Calculated properties

According to WC, In3Au (Fm-3m) has an average volume per atom of 23 A^3/atom. According to DFT (PBEsol), Au-site Ag in rhombohedral Sr3Au2 (#148) (1 of 12 replaced) has a substitution energy E_sub of 1.0 eV. At the r2SCAN+SOC level, tetragonal Sc8Ta (#139) shows a density of states within about 0.4 eV of the Fermi energy of 1.407 states/eV per atom. According to DFT (r2SCAN), a neutral Ag vacancy (site 2 of 2) in tetragonal Ag2MnAlS4 (#82) (32-atom simulation cell) has a spin polarisation near the Fermi level of 91.40 %, a total spin magnetic moment of the cell of 15 μB and a maximum local spin moment of 3.939 μB. At the DFT (PBEsol) level, cubic thallium astatide(001) surface (#225) (t_film = 7.0 Å) shows a specific surface energy of 0.1 J/m². According to DFT (r2SCAN), EuPd3 (Pm-3m) has a density of states within about 0.2 eV of the Fermi energy of 1.953 states/eV per atom, an average band velocity magnitude at E_F of 1.257 10⁵ m/s, a spin polarisation near the Fermi level of 78.50 % and a maximum local spin moment of 6.293 μB. According to HSEsol, a slab model of the (010) surface of Ag2PdF4 (ca. 9 Å thick, in the ordered crystal's own setting, outermost F sites occupied by H) has an ionisation energy of 6.5 eV. At the HISS level, trigonal Cd3ZnS3Te(11-20) surface (#156) (t_film = 10.3 Å) shows a conduction band minimum below the vacuum level of 3.7 eV. According to DFT-LDA, a neutral Zn vacancy (site 5 of 6) in monoclinic Mg3Zn8Ga (#8) (36-atom simulation cell) has a density of states within about 0.4 eV of the Fermi energy of 0.283 states/eV per atom. At the hybrid DFT (HSE06) level, monoclinic V2GeO6 (#12) shows a maximum local spin moment of 0.863 μB. According to HSE06+D3(BJ), Hf3S2SeTe3 (R3) has a calculated band-gap energy of 0.3 eV. At the N12 level, tetragonal Mn2Ni3Cu (#123) shows a magnetization M of 1.4 μ_B/atom. At the hybrid DFT (HSE06) level, Ni-site Al in tetragonal MnNiN2 (#122) (1 of 8 replaced) (remark: doubtful: the cells may differ in a second way, such as a distortion that only some of them made, so their differences needn't come from the stated change) shows a substitution energy E_sub of -3.5 eV. At the DFT (r2SCAN) level, orthorhombic SrLaAu3(001) surface (#63) (t_film = 9.1 Å) shows a work function φ of 3.1 eV. At the mBEEF level, tetragonal Mg2HfZn3(101) surface (#123) (t_film = 12.0 Å) shows a work function φ of 4.1 eV. According to r2SCAN+SOC, Rh-site W (12-fold site) in hexagonal Rh2Al5 (#194) (1 of 8 replaced) has a density of states within about 0.4 eV of the Fermi energy of 0.289 states/eV per atom.